First-principles data

Within r²SCAN, YGa6Al (space group P4/mmm) is found to have a width of the photon-energy range with hyperbolic dispersion of 0.00 eV and a mean imaginary part of the interband dielectric function from 800 to 2500 nm of 98.
Within r2SCAN+rVV10, BaAu2SnBi (space group I-4m2) is found to have a width of the photon-energy range with hyperbolic dispersion of 0.00 eV and a mean imaginary part of the interband dielectric function from 800 to 2500 nm of 39.
Within r²SCAN, La2Zn (space group I4/mmm) is found to have a width of the photon-energy range with hyperbolic dispersion of 0.00 eV and a mean imaginary part of the interband dielectric function from 800 to 2500 nm of 37.
Within r²SCAN, Rh4GaSb (space group Cmcm) is found to have a width of the photon-energy range with hyperbolic dispersion of 0.00 eV and a mean imaginary part of the interband dielectric function from 800 to 2500 nm of 45.
Nb2Rh9Cu (space group P4/mmm) was studied in r²SCAN, where its width of the photon-energy range with hyperbolic dispersion equals 0.00 eV and its mean imaginary part of the interband dielectric function from 800 to 2500 nm equals 66.
HfTiNb4 (space group P-1) was studied in r²SCAN, where its width of the photon-energy range with hyperbolic dispersion equals 0.00 eV and its mean imaginary part of the interband dielectric function from 800 to 2500 nm equals 57.
Ra3Nb2S7 (space group I4/mmm) was studied in r2SCAN+rVV10, where its width of the photon-energy range with hyperbolic dispersion equals 0.59 eV and its mean imaginary part of the interband dielectric function from 800 to 2500 nm equals 5.3.
BaIrZnGa2 (space group P4/mmm) was studied in r²SCAN, where its width of the photon-energy range with hyperbolic dispersion equals 0.00 eV and its mean imaginary part of the interband dielectric function from 800 to 2500 nm equals 5.2.
Within r²SCAN, La4Ni2Zn3 (space group C2/m) is found to have a width of the photon-energy range with hyperbolic dispersion of 0.00 eV and a mean imaginary part of the interband dielectric function from 800 to 2500 nm of 46.
MgAg3Al2 (space group P4/mmm) was studied in r²SCAN, where its width of the photon-energy range with hyperbolic dispersion equals 0.00 eV and its mean imaginary part of the interband dielectric function from 800 to 2500 nm equals 32.
Y2Ir2Ag (space group Immm) was studied in r²SCAN, where its width of the photon-energy range with hyperbolic dispersion equals 0.00 eV and its mean imaginary part of the interband dielectric function from 800 to 2500 nm equals 26.
La4IrAu (space group P21/m) was studied in r²SCAN, where its width of the photon-energy range with hyperbolic dispersion equals 0.00 eV and its mean imaginary part of the interband dielectric function from 800 to 2500 nm equals 45.
Within r²SCAN, CoNi2As4 (space group C2/m) is found to have a width of the photon-energy range with hyperbolic dispersion of 0.00 eV and a mean imaginary part of the interband dielectric function from 800 to 2500 nm of 40.
LaMn2Rh3 (space group P6/mmm) was studied in r²SCAN, where its width of the photon-energy range with hyperbolic dispersion equals 0.00 eV and its mean imaginary part of the interband dielectric function from 800 to 2500 nm equals 49.
Within r²SCAN, Ca2SnSbN (space group P4/mmm) is found to have a width of the photon-energy range with hyperbolic dispersion of 0.00 eV and a mean imaginary part of the interband dielectric function from 800 to 2500 nm of 29.
Sr2Au3Ga4Sb (space group P-4m2) was studied in r²SCAN, where its width of the photon-energy range with hyperbolic dispersion equals 0.00 eV and its mean imaginary part of the interband dielectric function from 800 to 2500 nm equals 47.